When NH$_{4}$Br phase IV is calculated with r2SCAN+rVV10, the mean Bader basin volume (N) is 14.8 Å³, the mean Bader basin volume (H) is 3.0 Å³ and the mean Bader basin volume (Br) is 36.6 Å³.